Crystal  System  Functional  Remark  log10 per-bond rate (s⁻¹, equilibrated with 1 bar of gas, 25 °C)
a-Si:H supercell of composition H12Si108 (hydrogen atomic fraction 10%)  reaction Si-H + HF → Si-F + H2 of one molecule with one Si-H bond, at one 1.49 Å bond picked for a low transition state, with the attacked Si bonded to H at 1.49, H at 1.49, Si at 2.30 and Si at 2.30 Å, and the leaving H to Si at 1.49 Å, the 2nd of 2 such  transition-state theory on r2SCAN+rVV10  not checked against measurements; a learned potential made the glass; other bonds change too; some cells of the glass have a lower form; may be several orders of magnitude too high; the highest of 2 saddles; no tunnelling or back reaction  -11.9